Computed values

Calculations on the LiBaSr₂Sc₂GaAs₂O₅(001) surface [I4̄m2] with r2SCAN (remark: may be polar) yield a γ_surf of 1.1 J m-2.
With r2SCAN, we obtain for the CsPt₂In(112̄) surface [C2/c] a γ_surf of 0.3 J m-2.
Calculations on the MnRhGa(011̄2) surface [P3m1] with r2SCAN yield a γ_surf of 1.5 J m-2.
Calculations on the W₂Ga₂Al₂Si(311̄) surface [C2/m] with r2SCAN yield a γ_surf of 1.7 J m-2.
With r2SCAN, we obtain for the Mg₂CrO₄(100) surface [Fd3̄m] (remark: may be polar) a γ_surf of 1.9 J m-2.
Calculations on the Y₂CdS₄(114) surface [I4̄m2] with r2SCAN+rVV10 yield a γ_surf of 0.8 J m-2.
With r2SCAN, we obtain for the Ni₃Ga₂As(120) surface [Pnma] (spin polarisation off) a γ_surf of 1.4 J m-2.
With r2SCAN+rVV10, we obtain for the (114) surface of GaGe2As [I-42d] a γ_surf of 0.9 J m-2.
Calculations on the CaPb₃OSe₃(110) surface [P4/mmm] with r2SCAN+rVV10 (remark: perhaps lowered by a distortion) yield a γ_surf of 0.2 J m-2.
With r2SCAN+rVV10, we obtain for the Sb₂Se₂S(0001) surface [R3̄m] a γ_surf of 0.2 J m-2.
With r2SCAN, we obtain for the wurtzite BP(101̄0) surface a γ_surf of 1.6 J m-2.
With r2SCAN, we obtain for the (001) surface of BaFe2As2 [I4/mmm] a γ_surf of 0.7 J m-2.
Calculations on the (321) surface of Ta2Os3IrAl2 [Pn-3m] with r2SCAN yield a γ_surf of 2.8 J m-2.
Calculations on the Cs₄Sb₂IBrCl₁₀(101) surface [P4mm] (same orientation, cut at a different position) with r2SCAN yield a γ_surf of 0.1 J m-2.
Calculations on the Zn₇Al₂Sn₂GeTe₈(001) surface [P4̄m2] with r2SCAN+rVV10 yield a γ_surf of 0.6 J m-2.
Calculations on the (001) surface of La2HfO5 [Cmc21] with r2SCAN (remark: perhaps lowered by a distortion) yield a γ_surf of 1.0 J m-2.
With r2SCAN+U, we obtain for the K₂Mn₇Fe₄O₂₀(OH)₂(001) surface [C2/m] (same orientation, cut at a different position) (remark: may be polar) a γ_surf of 1.0 J m-2.
With r2SCAN, we obtain for the (001) surface of Ti2TcO6 [C2/m] a γ_surf of 0.7 J m-2.
With r2SCAN+rVV10, we obtain for the In₄Ga₃P₃Se₆(110) surface [F222] a γ_surf of 0.6 J m-2.
With r2SCAN, we obtain for the (001) surface of SrCaNd2Co4 [Pm] a γ_surf of 0.4 J m-2.
Calculations on the FeNi₂Ge₃(121) surface [Pnma] with PBEsol yield a γ_surf of 1.7 J m-2.
With r2SCAN, we obtain for the KNbTe₂(101̄7) surface [R3̄m] (remark: perhaps lowered by a distortion) a γ_surf of 0.3 J m-2.
Calculations on the LuScVFe₃(130) surface [Cmc2₁] with r2SCAN yield a γ_surf of 1.9 J m-2.
Calculations on the LaWO₃(010) surface [Pnma] with r2SCAN (remark: may be polar) yield a γ_surf of 1.5 J m-2.